We ran HSE on Ag2S in Cmcm ((001)-plane biaxial strain: -0.5%) and found that its calculated band gap is 2.20 eV. As measured, unstrained Ag2S (P21/c) has a band gap of 1.1 eV.
When a sheet of Sb4Se3S3 is calculated with GGA-PBE, the calculated band gap is 1.20 eV.
When Pb2Sn2S3Se in R3m is calculated with HSE, the calculated band gap is 0.41 eV.
We ran PBE+D3(BJ) on InGaSSe in P-6m2 (pressure: 4 GPa) and found that its calculated band gap is 0.77 eV.
When HfTiO4 in C2/m is calculated with HSE, the calculated band gap is 4.31 eV. When HfTiO4 (orthorhombic, Pbcn) is measured, the optical gap is 3.42 eV (film, as deposited, indirect allowed transition, XPS Hf:Ti 0.48:0.52, optical absorption).
When MgCd2S3 in P63mc is calculated with r²SCAN, the calculated band gap is 2.13 eV.
When wurtzite AlN in P63mc is calculated with PBE0@PBE, the calculated band gap is 6.25 eV. As measured, it has a band gap of 6.2 eV (wurtzite, 298 K).
We ran GLLB-SC on CdAlGaS4 in P2 (+2% uniaxial strain along [100], other dimensions held) and found that its calculated band gap is 4.01 eV.
When Zr2GeO6 in P-3m1 is calculated with r²SCAN, the calculated band gap is 2.69 eV.
We ran GGA-PBEsol on a sheet of WSSe and found that its calculated band gap is 1.82 eV.
We ran GGA-PBE on TaNb5C6 in P-6 ((0001)-plane biaxial strain: -2%) and found that its calculated band gap is 0.00 eV.
When MgSc4P4O in P-43m is calculated with GGA-PBEsol, the calculated band gap is 0.00 eV.
When PdNiAg2Sn4 in P-3m1 is calculated with vdW-DF-C09, the calculated band gap is 0.00 eV.
When SrBi2O6 in P-31m (+1.5% [0001] uniaxial strain) is calculated with HSE06@PBE, the calculated band gap is 2.80 eV. In experiments on unstrained SrBi2O6 (P-31m), the optical gap is 2.0 eV (diffuse reflectance).
When corundum-type In2O3 is calculated with PW91, the calculated band gap is 1.03 eV. When it is measured, the optical gap is 3.7 eV (corundum (α)).
We ran HSEsol on InB2N3 in Fmm2 and found that its calculated band gap is 3.12 eV.
We ran HSE06@PBE on Pb2MgMoO6 in C2/m and found that its calculated band gap is 2.72 eV.
When RbAlSiO4 in P63 (-3% [11-20] uniaxial strain) is calculated with GLLB-SC, the calculated band gap is 8.59 eV.
We ran HSE on spinel CdAl2S4 in Fd-3m and found that its calculated band gap is 3.54 eV. In the lab, CdAl2S4 (tetragonal, I-4) shows a band gap of 4.2 eV (approximate).
We ran GGA-PBE on CuInAl in Amm2 (+1.5% uniaxial strain along [100]) and found that its calculated band gap is 0.00 eV.
We ran GW (G₀W₀@PBE) on SrBaZr2O6 in P4/mmm and found that its calculated band gap is 4.62 eV.
When rutile MgF2 in P42/mnm ((001)-plane biaxial strain: -1.5%) is calculated with HSE06@PBE, the calculated band gap is 9.21 eV. In the lab, unstrained MgF2 (P42/mnm) shows a band gap of 12.0 eV.
We ran PBE+D3 on Cd2SSe in R-3m ((0001)-plane biaxial strain: -0.8%) and found that its calculated band gap is 0.00 eV.
We ran PBE0 on Sr2SbNbO6 in Amm2 and found that its calculated band gap is 4.60 eV.
When Pb3Ge3STe5 in Pmmm is calculated with r²SCAN, the calculated band gap is 0.00 eV.
When BaSiO2S in P4/mmm is calculated with GGA-PBE, the calculated band gap is 0.00 eV.
When tetragonal PbO is calculated with r2SCAN+rVV10, the calculated band gap is 1.45 eV. As measured, it has a band gap of 1.96 eV (α, direct).
When MgMnPCl in R3m is calculated with GGA-PBE (remark: not the ground state), the calculated band gap is 0.00 eV.
When InAlS3 in P63/mmc is calculated with HSE06@PBE, the calculated band gap is 2.17 eV.
When Mg4CdZnAs4 in Pm is calculated with PW91, the calculated band gap is 0.54 eV.
When GeSiO4 in C2 (ordered C2 structure with 38% unlike-atom pairs) is calculated with HSE06@PBE, the calculated band gap is 5.79 eV.
When RbCl in Pm-3m is calculated with r²SCAN, the calculated band gap is 5.39 eV. In the lab, RbCl (NaCl type, Fm-3m) shows a band gap of 8.2 eV.